First-principles data

TcLa6Cl10 (P1, no. 1) by r²SCAN+rVV10 => Tc-site V_zz -30.4 ×10²¹ V/m², asymmetry parameter of the electric field gradient at Tc 0.56, absolute value of the nuclear quadrupole coupling constant of technetium 94.8 MHz, position of the highest-frequency peak in the technetium NQR spectrum 15.4 MHz
AlMoZr2 (P4/mmm, no. 123) by r2SCAN => Zr-site V_zz 2.90 ×10²¹ V/m², asymmetry parameter of the electric field gradient at Zr 0.00, absolute value of the nuclear quadrupole coupling constant of zirconium 12.3 MHz, position of the highest-frequency peak in the zirconium NQR spectrum 3.70 MHz, Mo-site V_zz 5.01 ×10²¹ V/m², asymmetry parameter of the electric field gradient at Mo 0.00
SnRh6Mg5 (Cmmm, no. 65) by r2SCAN => Sn-site V_zz -0.47 ×10²¹ V/m², asymmetry parameter of the electric field gradient at Sn 0.59
Ga5NiLu3 (P-62m, no. 189) by r2SCAN => Lu-site V_zz -11.1 ×10²¹ V/m², asymmetry parameter of the electric field gradient at Lu 0.27, absolute value of the nuclear quadrupole coupling constant of lutetium 937 MHz, position of the highest-frequency peak in the lutetium NQR spectrum 199 MHz, Ni-site V_zz 2.62 ×10²¹ V/m², asymmetry parameter of the electric field gradient at Ni 0.00
Ti3Y2Si4 (P2_1/c, no. 14) by r2SCAN => Y-site V_zz 4.16 ×10²¹ V/m², asymmetry parameter of the electric field gradient at Y 0.41
ZnB2F8 (C2/m, no. 12) by r²SCAN+rVV10 => Zn-site V_zz 4.62 ×10²¹ V/m², asymmetry parameter of the electric field gradient at Zn 0.53, absolute value of the nuclear quadrupole coupling constant of zinc 13.6 MHz, position of the highest-frequency peak in the zinc NQR spectrum 3.90 MHz, B-site V_zz -0.81 ×10²¹ V/m², asymmetry parameter of the electric field gradient at B 0.08
Cr2P3O12 (R-3, no. 148) by r²SCAN+U => P-site V_zz 1.05 ×10²¹ V/m², asymmetry parameter of the electric field gradient at P 0.07
Al2CoHf (Cmcm, no. 63) by r2SCAN => Hf-site V_zz -23.3 ×10²¹ V/m², asymmetry parameter of the electric field gradient at Hf 0.53, absolute value of the nuclear quadrupole coupling constant of hafnium 1900 MHz, position of the highest-frequency peak in the hafnium NQR spectrum 395 MHz, Co-site V_zz 2.92 ×10²¹ V/m², asymmetry parameter of the electric field gradient at Co 0.42
Sc2Ba2As2O (I4/mmm, no. 139) by r2SCAN => O-site V_zz 0.59 ×10²¹ V/m², asymmetry parameter of the electric field gradient at O 0.00, absolute value of the nuclear quadrupole coupling constant of oxygen 0.364 MHz, position of the highest-frequency peak in the oxygen NQR spectrum 0.109 MHz
Al12Cu7Sr2 (P-3, no. 147) by r2SCAN => Sr-site V_zz -3.16 ×10²¹ V/m², asymmetry parameter of the electric field gradient at Sr 0.00, absolute value of the nuclear quadrupole coupling constant of strontium 23.3 MHz, position of the highest-frequency peak in the strontium NQR spectrum 3.89 MHz
Rh2LaBa3O9 (P-3m1, no. 164) by r2SCAN => La-site V_zz -6.73 ×10²¹ V/m², asymmetry parameter of the electric field gradient at La 0.00, absolute value of the nuclear quadrupole coupling constant of lanthanum 33.5 MHz, position of the highest-frequency peak in the lanthanum NQR spectrum 7.19 MHz, Rh-site V_zz -1.51 ×10²¹ V/m², asymmetry parameter of the electric field gradient at Rh 0.00
La3CoAl2O9 (P-3m1) by r²SCAN+U => Co-site V_zz 0.167 ×10²¹ V/m², asymmetry parameter of the electric field gradient at Co 0.00, absolute value of the nuclear quadrupole coupling constant of cobalt 1.69 MHz, position of the highest-frequency peak in the cobalt NQR spectrum 0.363 MHz, Al-site V_zz 0.054 ×10²¹ V/m², asymmetry parameter of the electric field gradient at Al 0.00
PtRb2TeS (Imm2, no. 44) by r²SCAN+rVV10 => S-site V_zz -9.83 ×10²¹ V/m², asymmetry parameter of the electric field gradient at S 0.61, absolute value of the nuclear quadrupole coupling constant of sulfur 16.5 MHz, position of the highest-frequency peak in the sulfur NQR spectrum 8.74 MHz
CuPd12B4 (Im-3, no. 204) by r2SCAN => Pd-site V_zz 3.61 ×10²¹ V/m², asymmetry parameter of the electric field gradient at Pd 0.73, absolute value of the nuclear quadrupole coupling constant of palladium 57.7 MHz, position of the highest-frequency peak in the palladium NQR spectrum 15.9 MHz, Cu-site V_zz 0.00 ×10²¹ V/m², B-site V_zz 0.11 ×10²¹ V/m²
Zr2As2SeS (Imm2, no. 44) by r2SCAN => S-site V_zz -1.43 ×10²¹ V/m², asymmetry parameter of the electric field gradient at S 0.06, absolute value of the nuclear quadrupole coupling constant of sulfur 2.40 MHz, position of the highest-frequency peak in the sulfur NQR spectrum 1.20 MHz
MoOF (C2/m, no. 12) by r²SCAN+U+rVV10 => Mo-site V_zz 5.73 ×10²¹ V/m², asymmetry parameter of the electric field gradient at Mo 0.02, absolute value of the nuclear quadrupole coupling constant of molybdenum 3.05 MHz, position of the highest-frequency peak in the molybdenum NQR spectrum 0.915 MHz, O-site V_zz -4.73 ×10²¹ V/m², asymmetry parameter of the electric field gradient at O 0.24
Cs4N2Br3 (C2/c) by r²SCAN+rVV10 => N-site V_zz 9.48 ×10²¹ V/m², asymmetry parameter of the electric field gradient at N 0.08, absolute value of the nuclear quadrupole coupling constant of nitrogen 4.69 MHz, position of the highest-frequency peak in the nitrogen NQR spectrum 3.61 MHz
SnZnCuZr (Pmmm, no. 47) by r2SCAN => Sn-site V_zz 20.3 ×10²¹ V/m², asymmetry parameter of the electric field gradient at Sn 0.18
InRb4Br5 (I4, no. 79) by r²SCAN+rVV10 => Rb-site V_zz -1.05 ×10²¹ V/m², asymmetry parameter of the electric field gradient at Rb 0.98, absolute value of the nuclear quadrupole coupling constant of rubidium 3.38 MHz, position of the highest-frequency peak in the rubidium NQR spectrum 1.94 MHz, In-site V_zz -6.36 ×10²¹ V/m², asymmetry parameter of the electric field gradient at In 0.00
BaZrAs2 (R3m) by r²SCAN+rVV10 => Ba-site V_zz -16.5 ×10²¹ V/m², asymmetry parameter of the electric field gradient at Ba 0.00, absolute value of the nuclear quadrupole coupling constant of barium 93.9 MHz, position of the highest-frequency peak in the barium NQR spectrum 46.9 MHz, Zr-site V_zz -2.63 ×10²¹ V/m², asymmetry parameter of the electric field gradient at Zr 0.00
Al3Ni4Ti (P4/mmm, no. 123) by r2SCAN => Ti-site V_zz -0.83 ×10²¹ V/m², asymmetry parameter of the electric field gradient at Ti 0.00, absolute value of the nuclear quadrupole coupling constant of titanium 4.94 MHz, position of the highest-frequency peak in the titanium NQR spectrum 1.06 MHz, Ni-site V_zz 0.97 ×10²¹ V/m², asymmetry parameter of the electric field gradient at Ni 0.13
Zn6YSr5 (Cmmm, no. 65) by r2SCAN => Y-site V_zz 1.74 ×10²¹ V/m², asymmetry parameter of the electric field gradient at Y 0.15
YMgInGa (Pmmm) by r2SCAN => In-site V_zz -12.1 ×10²¹ V/m², asymmetry parameter of the electric field gradient at In 0.93, absolute value of the nuclear quadrupole coupling constant of indium 226 MHz, position of the highest-frequency peak in the indium NQR spectrum 34.9 MHz, Ga-site V_zz 7.74 ×10²¹ V/m², asymmetry parameter of the electric field gradient at Ga 0.78
SnGaPd4Mn2 (R-3m, no. 166) by r2SCAN => Mn-site V_zz 0.53 ×10²¹ V/m², asymmetry parameter of the electric field gradient at Mn 0.00, absolute value of the nuclear quadrupole coupling constant of manganese 4.25 MHz, position of the highest-frequency peak in the manganese NQR spectrum 1.27 MHz, Ga-site V_zz -0.82 ×10²¹ V/m², asymmetry parameter of the electric field gradient at Ga 0.00